DFT results

Task: estimate the SevenNet-l3i5+D3(BJ) (machine-learned potential) result for YSc2Al2N5 (space group Immm) (remark: doubtful: the cell and its end members may not have kept one structure).
Answer: excess enthalpy over a mechanical mixture of Immm YSc4N5 and Immm YAl4N5 114.3 meV atom⁻¹